* amorphous In-Ga-Zn oxide (In:Ga:Zn = 5:1:6), O atom (bonded to 1 In and 3 Zn; to 2 In and 2 Zn without the defect; 2.75 Å from the defect) at interstitial H (charge -1; as a hydroxyl; nearest metals Zn at 2.2 Å, Zn at 2.4 Å, In at 2.5 Å, Zn at 2.7 Å and In at 2.7 Å): r2SCAN (remark: such values missed their lab check; a learned potential made the glass; it may ionize in a larger cell; metals trap two of the electrons, and in HSE06 such forms are almost never as stable as charge +1) oxygen-17 quadrupolar coupling C_Q 1.91 MHz, asymmetry η_Q of the quadrupole coupling tensor 0.39
* a-InGaZnO (In:Ga:Zn = 1:2:1), O atom (bonded to 2 In, 1 Ga and 1 Zn at 1.92 to 2.30 Å), defect-free quenched configuration #7: r2SCAN with semicore states (remark: such values missed their lab check; a learned potential made the glass) oxygen-17 quadrupolar coupling C_Q 3.54 MHz
* amorphous indium zinc oxide with an atomic In:Zn ratio of 2:1, O atom (bonded to 1 In and 2 Zn; to 2 In and 2 Zn without the defect; 2.64 Å from the defect) at an O vacancy holding one H (charge +1; as H on metal; the missing O was bonded to 3 In and 1 Zn; nearest metals In at 2.1 Å, Zn at 2.4 Å, In at 2.6 Å, In at 2.7 Å and In at 3.0 Å): LAK on r2SCAN geometries (remark: such values missed their lab check; a learned potential made the glass; includes a lasting rearrangement of the glass) oxygen-17 quadrupolar coupling C_Q 3.20 MHz
* amorphous In-Zn oxide (In:Zn = 1:1), O atom (bonded to 4 Zn; 3.16 Å from the defect) at interstitial H (charge -1; as H on metal; nearest metals In at 1.8 Å, In at 2.7 Å, Zn at 2.9 Å, In at 2.9 Å and Zn at 3.5 Å): r2SCAN (remark: such values missed their lab check; a learned potential made the glass; the structure isn't a minimum in HSE06; usually not the lowest form at this charge; the sign means little, as η is near 1) oxygen-17 quadrupolar coupling C_Q 2.27 MHz, asymmetry η_Q of the quadrupole coupling tensor 0.98
* amorphous indium zinc oxide with an atomic In:Zn ratio of 5:1, O atom (bonded to 3 In and 1 Zn at 2.04 to 2.34 Å), defect-free quenched configuration #5: LAK on r2SCAN geometries (remark: such values missed their lab check; a learned potential made the glass; the sign means little, as η is near 1) oxygen-17 quadrupolar coupling C_Q 2.42 MHz
* a-InGaZnO (In:Ga:Zn = 1:3:2), O atom (bonded to 2 Ga and 1 Zn; 2.83 Å from the defect) at an O vacancy holding two H (charge +2; as one H on metal and a hydroxyl; the missing O was bonded to 1 Ga and 3 Zn; nearest metals Zn at 1.8 Å, Zn at 1.9 Å, Ga at 2.2 Å, Zn at 2.9 Å and Ga at 3.3 Å): r2SCAN (remark: such values missed their lab check; a learned potential made the glass) oxygen-17 quadrupolar coupling C_Q 5.67 MHz, asymmetry η_Q of the quadrupole coupling tensor 0.58
* amorphous gallium zinc oxide with an atomic Ga:Zn ratio of 1:2, O atom (bonded to 1 Ga and 2 Zn at 1.82 to 2.10 Å), defect-free quenched configuration #3: LAK on r2SCAN geometries (remark: such values missed their lab check; a learned potential made the glass) oxygen-17 quadrupolar coupling C_Q -4.58 MHz
* amorphous Ga-Zn oxide (Ga:Zn = 1:1), O atom (bonded to 2 Ga and 1 Zn; 2.45 Å from the defect) at an O vacancy holding two H (charge +2; as one H on metal and a hydroxyl; the missing O was bonded to 2 Ga and 1 Zn; nearest metals Ga at 1.7 Å, Ga at 1.9 Å, Zn at 2.3 Å, Zn at 2.7 Å and Ga at 3.4 Å): HSE06 on r2SCAN geometries (remark: such values missed their lab check; a learned potential made the glass) oxygen-17 quadrupolar coupling C_Q 4.90 MHz